Simulation summary

compound; symmetry; system; functional; substitution energy [eV]
orthorhombic CrSbSe₃; Pnma, orthorhombic; zinc dopant on a chromium site, 1 in every 8 substituted; DFT (PBEsol); 0.58